[HSE06] Al2Ga4NP3As2 (Pm): computed energy gap = 0.32 eV
[HSE06+D3(BJ)] PtTeSe₄ (C2/m, monoclinic): computed energy gap = 0.00 eV
[AM05] PdAuAg₄ (C2/m, monoclinic): computed energy gap = 0.00 eV
[SCAN] SrMgGe (100) surface (Pnma, orthorhombic), 15.5 Å film: computed energy gap = 0.00 eV
[HSE06+D3(BJ)] InAlTe₃ (R3m, rhombohedral): computed energy gap = 0.00 eV
[PBEsol] TiRhCu₂ (100) surface (I4/mmm, tetragonal), 3.6 Å film: computed energy gap = 0.00 eV
[TASK] TaSi₂C₃ (Cmc2₁, orthorhombic): computed energy gap = 0.00 eV
[HISS] LiSnBr3 (R3c), (11-20) surface, 10.8 Å film: computed energy gap = 3.64 eV